Simulation summary

When a sheet of Nb2Mo2O11 [R-3m] (1 layer) is calculated with HSE12, the calculated smallest direct gap is 4.167 eV.

When Pd_Bi (site 2 of 2) in Bi₂SrO₄ [C2/m, No. 12] (1 out of 8) is calculated with r2SCAN+rVV10, the lattice constant a is 18.88 Å, the lattice constant b is 4.271 Å, the lattice constant c is 5.910 Å, the mean distance from the doped site to its 4 nearest neighbours is 1.987 Å and the change in volume per atom is -4.250 %.

When the (10-10) surface of AgF [P63/mmc] (7.9 Å film) is calculated with DFT-PBEsol, the surface energy is 0.33 J/m2.

When the (100) facet of PdV₄ [Fmmm, No. 69] (thickness t = 7.7 Å) is calculated with HSEsol, the work function is 3.89 eV.

We ran DFT-r2SCAN on a (100)-cut slab of AlGaMn₄ (~8 Å slab cut parallel to the {110} planes of the tetragonal parent structure) and found that its density of states within about 0.2 eV of the Fermi level is 0.867 states/eV per atom, its spin polarisation near the Fermi level is -16.07 % and its largest spin moment on one atom is 2.993 μB.

When Ru₅TaSi₄ [P4/mmm, No. 123] is calculated with DFT-r2SCAN, the lattice constant a is 2.908 Å, the lattice constant c is 15.37 Å, the density is 10.20 g/cm³, the mean distance to the nearest neighbour is 2.512 Å and the shortest distance between two atoms is 2.450 Å.

We ran DFT-PBEsol on the (0001) facet of Co₄Fe₃Ge₂ [P3̄m1, No. 164] (thickness t = 7.4 Å) and found that its density of states within about 0.2 eV of the Fermi level is 0.334 states/eV per atom, its spin polarisation near the Fermi level is 21.17 % and its largest spin moment on one atom is 2.940 μB.

We ran DFT-r2SCAN on a neutral B interstitial in Sc2Rh6B [Fm-3m] (36-atom cell, from the pure elements) and found that its defect formation energy is 0.28 eV.

When the (112̄0) facet of Ga₅PAs₃Sb [R3m, No. 160] (thickness t = 6.1 Å) is calculated with DFT-r2SCAN, the electron affinity is 4.74 eV.

We ran PET-MAD-S 1.6+D3(BJ) (machine-learned potential) on the (100) facet of SnHgK₂Se₄ [I4̄2m, No. 121] (thickness t = 12.0 Å) and found that its surface energy is 0.35 J/m2.

When Ti3VPd8 [C2/m] is calculated with DFT-HSE06 (remark: doubtful: it includes the strain energy of another functional's geometry), the energy of formation is -0.70 eV/atom.

We ran BEEF-vdW on Cd_Ag in Ag₃Cs₃P₂ [R3̄m, No. 166] (1 out of 12) (remark: doubtful: it includes the strain energy of another functional's geometry) and found that its substitution energy is 0.85 eV.

We ran DFT-PBEsol on Pb_Ti in Al₂Ti [C2/m, No. 12] (1 out of 18) (remark: doubtful: it relaxed to a cell whose proportions differ from the given one's by over 8%) and found that its density of states within about 0.4 eV of the Fermi level is 0.511 states/eV per atom.

When Sc_Nb (site 1 of 2) in Nb₃HfC₄ [Cmmm, No. 65] (1 out of 12) is calculated with DFT-HSE06, the density of states within about 0.4 eV of the Fermi level is 0.249 states/eV per atom.

We ran r2SCAN+SOC on W_Ta in D022 tantalum trialuminide (1 out of 9) and found that its substitution energy is 0.90 eV.

When the (110) facet of GaO (gallium monoxide) [Imm2, No. 44] (thickness t = 8.6 Å) is calculated with DFT-r2SCAN, the work function is 5.23 eV.

We ran DFT-PBEsol on the (001) facet of Sc₂NO [C2/c, No. 15] (thickness t = 4.4 Å) and found that its work function is 2.24 eV.

We ran DFT-PBEsol on AlAu₂ [I4₁/amd, No. 141] and found that its volume is 16.9 Å³/atom.

We ran SevenNet-l3i5+D3(BJ) (machine-learned potential) on the (010) facet of Ga₂AsSb [Pmn2₁, No. 31] (thickness t = 16.7 Å) and found that its surface energy is 0.64 J/m2.

We ran r2SCAN+SOC on neutral Va_Si (site 6 of 7) in TaSi₇C₈ [Cm, No. 8] (32-atom supercell) and found that its density of states within about 0.4 eV of the Fermi level is 0.150 states/eV per atom.

When Bi_Pt in L12 InPt₃ (4.17% Bi-doped) is calculated with DFT-HSE06, the density of states within about 0.4 eV of the Fermi level is 0.377 states/eV per atom.

We ran DFT-PBEsol on the (001) facet of SnNi₂Ce₂ [Immm, No. 71] (thickness t = 3.9 Å) and found that its work function is 2.35 eV.

When In2GaAl2As5 [Imm2] is calculated with PET-OMAD-S (machine-learned potential) (remark: without LO-TO splitting), the top optical phonon is 362 cm-1.

When the (100) facet of In₂Ir₂Sr [P4/nmm, No. 129] (thickness t = 6.7 Å) is calculated with HSEsol, the work function is 3.71 eV.